rev-vdW-DF2//r2SCAN+rVV10 gives the reaction Zn-O-H* + LaCp3 → Zn-O-La(C5H5)2* + CpH (next cycle's ligand exchange; following O-H* + ZnMe2 → O-ZnMe* + CH4 and then O-ZnMe* + H2O → O-Zn(OH)* + CH4; the grafted Zn is bonded to one O and one OH of the surface) on α-cristobalite SiO₂(101) surface with 4.9 single silanol groups/nm² (lateral cell size 1.63 nm²) (remark: r2SCAN+rVV10 missed its lab check on barriers; other bonds change too) a barrier height ΔE‡ referenced to the adsorbed reactant state of 0.35 eV, a transition-state energy relative to the separated reactants of -1.05 eV, a backward activation energy from the adsorbed product complex of 0.53 eV and an overall energy barrier including desorption (largest rise from any state to a subsequent one) of 0.70 eV.